According to RPBE, one extra Cl atom in orthorhombic PdSi [Pnma] (having taken the site of one Si, which it pushed off) (remark: not checked against measurements; a lower pair with a displaced host atom isn't counted) has a formation energy above that of the most favorable Cl site, at the Pd-rich extreme where the formation energy of a native defect falls to zero of 2.22 eV, a formation energy above that of the most favorable Cl site, at the Si-rich extreme where the formation energy of a native defect falls to zero of 1.38 eV and an E_f − E_f,min for Cl sites at mid-range chemical potentials of 1.55 eV.